We ran r2SCAN + SOC on electron carriers in Sr7Hf(BO3)6 [R-3, #148] and found that its Seebeck coefficient S at room temperature and doping concentration 1e+18 cm⁻³ is -448 μV/K, its Seebeck coefficient S at room temperature and doping concentration 1e+19 cm⁻³ is -254 μV/K, its Seebeck coefficient S at room temperature and doping concentration 1e+20 cm⁻³ is -93 μV/K and its Seebeck coefficient S at room temperature and doping concentration 1e+21 cm⁻³ is -10 μV/K.
We ran r2SCAN + SOC on Ag3AsS3 [R3c] and found that its Sa (undoped, 900 K) is 113 μV/K and its c-axis Seebeck coefficient αc (undoped, T = 900 K) is -318 μV/K.
We ran r2SCAN meta-GGA on MoPt2-type VPt2 [Immm, #71] and found that its vibrational free energy at 50 K is 28 meV/atom, its vibrational free energy at 100 K is 24 meV/atom, its vibrational free energy at 200 K is 5 meV/atom, its vibrational free energy at 298 K is -26 meV/atom, its vibrational free energy at 600 K is -165 meV/atom and its vibrational free energy at 1000 K is -407 meV/atom.
We ran r2SCAN+U on Ba2U2O7 [Imma] (remark: without LO-TO splitting) and found that its highest phonon wavenumber at q = 0 (without LO–TO splitting) is 737 cm⁻¹.
When Ga2Hf5N3 [R-3m, #166] is calculated with r2SCAN meta-GGA, the phonon cutoff frequency is 557 cm⁻¹, the mean phonon frequency is 251 cm⁻¹, the Debye temp. (from avg. phonon frequency) is 482 K, the maximum phonon gap width Δω_max is 228 cm⁻¹, the ZPE is 46.7 meV/atom and the constant-volume specific heat capacity at 298 K is 0.199 kJ/(kg K).
When stibivanite-2M (VSb2O5) (at 300 K) is calculated with r2SCAN+U, the a-axis lattice thermal conductivity of a single 100 nm grain is 1.8 W m⁻¹ K⁻¹, the lattice thermal conductivity along the b axis within a single 100 nm grain is 0.76 W m⁻¹ K⁻¹ and the lattice thermal conductivity along the c axis within a single 100 nm grain is 4.0 W m⁻¹ K⁻¹.
We ran r2SCAN meta-GGA on Y2ZnTiO6 [R3, #146] and found that its vibrational free energy at 50 K is 62 meV/atom, its vibrational free energy at 100 K is 61 meV/atom, its vibrational free energy at 200 K is 52 meV/atom, its vibrational free energy at 298 K is 35 meV/atom, its vibrational free energy at 600 K is -54 meV/atom and its vibrational free energy at 1000 K is -227 meV/atom.
When Rb3AlO3 [C2/m, #12] is calculated with r2SCAN meta-GGA, the convex hull distance ΔE_hull is 0.0 meV/atom, the cohesive energy per atom is 4.16 eV atom⁻¹ and the ρ is 4.04 g/cm^3.
We ran r2SCAN meta-GGA on BaCaCdSb2 [Cmc21, #36] and found that its refractive index for polarisation parallel to the a-axis is 3.285, its refractive index nb (E ∥ b) is 3.268 and its n (E ∥ c) is 3.195.
When P2O5 [Fdd2, #43] is calculated with r2SCAN meta-GGA, the C11 is 115 GPa, the C12 is 41.4 GPa, the C13 is 35.5 GPa, the C22 is 159 GPa, the C23 is 11.4 GPa and the C33 is 35.4 GPa.
When DyCrO3 [Pnma, #62] (at 300 K) is calculated with r2SCAN+U, the cubic anharmonicity of the forces at classical thermal amplitudes as a percentage of the harmonic term is 14, the % of heat-carrying phonon scattering from 4ph processes is 8 and the percentage of κ_lat carried by phonon coherences is 4.
When K2Sc2SnS6 [C2/m] is calculated with r2SCAN+rVV10, the vibrational free energy at 50 K is 37 meV/atom, the vibrational free energy at 100 K is 34 meV/atom, the vibrational free energy at 200 K is 18 meV/atom, the vibrational free energy at 298 K is -8 meV/atom, the vibrational free energy at 600 K is -130 meV/atom and the vibrational free energy at 1000 K is -351 meV/atom.